First-principles data

Within DFT (LDA), a neutral vacant phosphorus site (next to 1 Al, 2 Ga and 1 In) in monoclinic indium gallium aluminum phosphide InGaAlP3 (No. 8) (+1.6% biaxial strain in the (100) plane of the ordered structure, 36-atom supercell) (remark: doubtful) is found to have a total magnetization of the cell of 0.106 μB and a maximum spin magnetic moment on a single atom of 0.024 μB.